| Formula | Symmetry | Case | Functional | DOS within ~0.4 eV of E_F [states/eV per atom] |
|---|---|---|---|---|
| Mo4Al3 | I4/mmm | - | r²SCAN+SOC | 0.493 |
| Ca3Ni8In | R3m | neutral Ni vacancy (site 1 of 4), 36-atom cell | HSE06 hybrid DFT | 0.501 |
| titanium gallium carbide (Ti10Ga6C) | P-31m, no. 162 | Ge_Ga, site fraction 1/18 | r2SCAN meta-GGA | 0.835 |
| V7Mo intermetallic | R-3m, no. 166 | Fe_Mo, site fraction 1/4 | r2SCAN meta-GGA | 1.347 |